Simulation summary

ZrSnGeSi3N8 (R3m), -1.2% uniaxial strain along [0001]; r²SCAN; mean transverse normal strain: 0.254 %
ordered Mg0.5Zn0.5O (Cm), +1.5% uniaxial strain along [001]; GGA-PBE; directional harmonic mean hole mass ⟨1/mh*⟩⁻¹: 0.879 m_0; E_strain: 0.997 meV/atom; uniaxial tensile stress (negative in compression): 1.750 GPa